DFT results

Q: What does r2SCAN+rVV10 give for a stack of α-In2Se3 (fourfold side up), α-In2Se3 (fourfold side down) and α-In2Se3 (fourfold side down) (bottom to top) in AcBbA BaAcB AbBcA stacking (stacking notation starts at the bottom, capitals mark anions) (remark: not checked against measurements; rough, as the gap is nearly or fully closed)?
A: The interlayer binding energy per interface is 15.51 meV Å⁻², the change in electrostatic potential from the bottom vacuum to the top vacuum is -853.9 mV and the 2D polarization Pz (+z upward, normal to the layers) is -7.561 pC/m.